First-principles data

formula & symmetry & theory & V/N [Å^3/atom] \\
\hline
tetragonal CoOsV$_2$ & P4/mmm & DFT (r2SCAN) & 13 \\